First-principles data

Task: estimate the HSE06-D3(BJ)//r²SCAN+rVV10 result for the reaction Al* + 3 F* + 3 SiH4(g) → Al vacancy + AlH3(g) + 3 SiH3F(g) at a top Al atom (originally bonded to 2 O and 2 F) on a-Al2O3 with 7.2 F/nm² (1.11 nm² cell) (remark: r2SCAN+rVV10 missed its lab check on which materials etch; one patch of a glass that a learned potential made; the surface is metastable, as it has a lower form).
Answer: overall reaction energy per atom removed 5.03 eV

Q: What does rev-vdW-DF2//r²SCAN+rVV10 give for the reaction Ni* + 2 Cl* + CH4(g) → Ni vacancy + NiCl(CH3)(g) + HCl(g) at a top Ni atom (originally bonded to 5 Cl) on NiCl2(10-14) (1.44 nm² cell) (remark: r2SCAN+rVV10 missed its lab check on which materials etch; its electronic state is in doubt)?
A: The overall reaction energy per atom removed is 4.59 eV.

Q: What does HSE06-D3(BJ)//r²SCAN+rVV10 give for the reaction Zr* + 4 F* + 2 SiBr4(g) → Zr vacancy + ZrF2Br2(g) + 2 SiFBr3(g) at a top Zr atom (originally bonded to 6 F) on (-111)-oriented β-ZrF4 surface (1.80 nm² cell) (remark: r2SCAN+rVV10 missed its lab check on which materials etch)?
A: The overall reaction energy per atom removed is 1.85 eV.

Q: What does rev-vdW-DF2//r²SCAN+rVV10 give for the etch reaction MgF2(s) + DME(g) → MgF2(DME)(g) (DME = 1,2-dimethoxyethane) of MgF2 (bulk) in P42/mnm (remark: only r2SCAN+rVV10 has a lab check's verdict)?
A: The overall reaction energy per atom removed is 2.23 eV.